{"formula": "Cu at the Σ17 (530)[001] symmetrical tilt grain boundary in body-centred cubic Mo", "case": "1 solute atom per 0.87 nm²", "xc": "r²SCAN", "remark": "only its sign was checked against measurements", "effect of solute on work of separation, per solute atom, Rice-Wang (positive = cohesion-enhancing, negative = embrittling), ground-state solute site on either fracture surface [eV]": -0.73, "change in ideal work of separation per area, solute in its most stable free-surface site on either side [J/m²]": -0.13}